DFT results

[GGA-PBE] HO–Si(NH)(O)–CH2–Si–PH2 dimers at +2% strain: strain and crowding energy E_strain+crowding = 1.39 eV per dimer, ionization potential = 4.23 eV
[GGA-PBE] −1%-strained surface terminated by HO–Si–NH–Si(NH)–OCH3 dimers: strain and crowding energy E_strain+crowding = 0.74 eV per dimer, ionization potential = 3.47 eV
[GGA-PBE] HO–Si(O)(O)–O–Si–CH3 surface dimer at +1% strain: strain and crowding energy E_strain+crowding = 0.27 eV per dimer, ionization potential = 4.32 eV
[GGA-PBE] Si–NH–Si dimer capped with NC on the left and F on the right and strained by +1.5%: strain and crowding energy E_strain+crowding = 0.22 eV per dimer
[GGA-PBE] H2P-Si-O-Si(O)-OCH3 dimer structure at a strain of −0.5%: strain and crowding energy E_strain+crowding = 0.75 eV per dimer, ionization potential = 4.25 eV
[GGA-PBE] HO–Si–CH2–Si(O)–F surface dimer under +1.5% strain: strain and crowding energy E_strain+crowding = 0.65 eV per dimer, ionization potential = 5.26 eV
[GGA-PBE] −1% strained surface of H3CO–Si–NH–Si–OCH3 dimers: strain and crowding energy E_strain+crowding = 0.43 eV per dimer, ionization potential = 3.42 eV
[GGA-PBE] +1.5% strained surface of H2N–Si–CH2–Si–OH dimers: strain and crowding energy E_strain+crowding = 0.28 eV per dimer
[GGA-PBE] surface of H–Si–Si(CH2)(O)–OCH3 dimers strained by −0.5%: strain and crowding energy E_strain+crowding = 1.86 eV per dimer, ionization potential = 3.42 eV
[GGA-PBE] oxygen-bridged dimer NC–Si(O)–O–Si–F on a surface strained by +1.5%: strain and crowding energy E_strain+crowding = 0.80 eV per dimer
[GGA-PBE] HO–Si(NH)–O–Si–SH surface dimer at +1.5% strain: strain and crowding energy E_strain+crowding = 0.50 eV per dimer
[GGA-PBE] H–Si(O)(O)–CH2–Si–F dimer under −1% strain: strain and crowding energy E_strain+crowding = 0.73 eV per dimer, ionization potential = 4.42 eV
[GGA-PBE] HO–Si–Si(O)–NH2 dimer-terminated surface: strain and crowding energy E_strain+crowding = 0.80 eV per dimer
[GGA-PBE] H–Si–Si–SH dimer with S inserted into the dimer bond (+1% applied strain): strain and crowding energy E_strain+crowding = 0.25 eV per dimer, ionization potential = 5.07 eV
[GGA-PBE] H3CO–Si–Si–NH2 dimers at +1% strain: strain and crowding energy E_strain+crowding = 0.16 eV per dimer, ionization potential = 3.69 eV
[GGA-PBE] H3CO–Si–O–Si(CH2)–OH dimers at −2% strain: strain and crowding energy E_strain+crowding = 1.24 eV per dimer, ionization potential = 3.35 eV
[GGA-PBE] H–Si–Si–OCH3 dimer with O inserted into the dimer bond (+2% applied strain): strain and crowding energy E_strain+crowding = -0.08 eV per dimer, ionization potential = 4.02 eV
[GGA-PBE] +2% strained surface of HO–Si(NH)(NH)–CH2–Si–H dimers: strain and crowding energy E_strain+crowding = 1.46 eV per dimer, ionization potential = 3.92 eV
[GGA-PBE] F–Si–Si–Br dimers at +1% strain: strain and crowding energy E_strain+crowding = 0.17 eV per dimer, ionization potential = 5.76 eV
[GGA-PBE] F–Si(O)–O–Si–OCH3 dimers at +1% strain: strain and crowding energy E_strain+crowding = 0.30 eV per dimer, ionization potential = 4.85 eV
[GGA-PBE] +1% strained surface of H3C–Si–NH–Si–CH3 dimers: strain and crowding energy E_strain+crowding = 0.81 eV per dimer, ionization potential = 3.45 eV
[GGA-PBE] HO–Si(NH)–S–Si–OH surface dimer at −1% strain: strain and crowding energy E_strain+crowding = 1.00 eV per dimer, ionization potential = 4.62 eV
[GGA-PBE] H–Si–Si(O)(O)–H surface dimer (ε = −0.5%): strain and crowding energy E_strain+crowding = 0.94 eV per dimer, ionization potential = 4.47 eV
[GGA-PBE] H2N–Si–O–Si(CH2)(O)–F dimers at +0.5% strain: strain and crowding energy E_strain+crowding = 1.33 eV per dimer, ionization potential = 4.59 eV
[GGA-PBE] H3CO–Si–S–Si–OH dimer under +0.5% strain: strain and crowding energy E_strain+crowding = 0.25 eV per dimer, ionization potential = 4.45 eV
[GGA-PBE] F–Si–CH2–Si(O)–NH2 dimers at −1% strain: strain and crowding energy E_strain+crowding = 0.99 eV per dimer, ionization potential = 3.89 eV
[GGA-PBE] H–Si–S–Si(O)–OCH3 dimers at −0.5% strain: strain and crowding energy E_strain+crowding = 0.85 eV per dimer, ionization potential = 4.23 eV